Pd3Hg (space group I4/mmm) | DFT-r2SCAN | r2SCAN square-wire resistivity ρ (w = 8 nm, T = 300 K): 24.5 micro-ohm cm
CaPtCd (space group P-62m, hexagonal) | DFT-r2SCAN | r2SCAN square-wire resistivity ρ (w = 8 nm, T = 300 K): 24.0 micro-ohm cm
BaPtC3 (space group P6/mmm, hexagonal) | DFT-r2SCAN | r2SCAN square-wire resistivity ρ (w = 8 nm, T = 300 K): 15.8 micro-ohm cm
L12 TiPt3 | DFT-r2SCAN | r2SCAN square-wire resistivity ρ (w = 8 nm, T = 300 K): 50.8 micro-ohm cm
NiSi2P3 (space group Imm2, orthorhombic) | DFT-r2SCAN | r2SCAN square-wire resistivity ρ (w = 8 nm, T = 300 K): 33.3 micro-ohm cm
Th2AsS (space group P63/mmc) | DFT-r2SCAN | r2SCAN square-wire resistivity ρ (w = 8 nm, T = 300 K): 32.9 micro-ohm cm
ScZrN2 (space group P4/mmm, tetragonal) | DFT-r2SCAN | r2SCAN square-wire resistivity ρ (w = 8 nm, T = 300 K): 19.7 micro-ohm cm
PdTe (space group R-3m) | DFT-r2SCAN | r2SCAN square-wire resistivity ρ (w = 8 nm, T = 300 K): 27.6 micro-ohm cm
Zr2CS MAX phase | DFT-r2SCAN | r2SCAN square-wire resistivity ρ (w = 8 nm, T = 300 K): 37.6 micro-ohm cm | weight resistivity due to phonon scattering (T = 300 K): 97.8 μΩ cm g/cm³
ZrNi2Pt (space group Cmcm) | DFT-r2SCAN | r2SCAN square-wire resistivity ρ (w = 8 nm, T = 300 K): 44.1 micro-ohm cm
RbPtP (space group P2_13, cubic) | DFT-r2SCAN | r2SCAN square-wire resistivity ρ (w = 8 nm, T = 300 K): 71.3 micro-ohm cm
Sc5N4S (space group R-3m) | DFT-r2SCAN | r2SCAN square-wire resistivity ρ (w = 8 nm, T = 300 K): 42.0 micro-ohm cm | weight resistivity due to phonon scattering (T = 300 K): 113.0 μΩ cm g/cm³
L12 ScGa3 (space group Pm-3m) | DFT-r2SCAN | r2SCAN square-wire resistivity ρ (w = 8 nm, T = 300 K): 25.2 micro-ohm cm
ScTi2N3 (space group P-3m1, trigonal) | DFT-r2SCAN | r2SCAN square-wire resistivity ρ (w = 8 nm, T = 300 K): 35.0 micro-ohm cm
Ac2Al2I (space group R-3m, rhombohedral) | DFT-r2SCAN | r2SCAN square-wire resistivity ρ (w = 8 nm, T = 300 K): 42.5 micro-ohm cm
CaY2SbPo2 (space group P-3m1) | DFT-r2SCAN | r2SCAN square-wire resistivity ρ (w = 8 nm, T = 300 K): 51.8 micro-ohm cm